| formula | symmetry | method | average volume per atom [Å^3/atom] |
|---|---|---|---|
| InGa₂Sn | #225 | MS-PBEl | 23 |